1. MgIr2 (P63/mmc): r2SCAN meta-GGA mean Bader atomic volume of magnesium 5.8 Å3, mean Bader atomic volume of iridium 21.4 Å3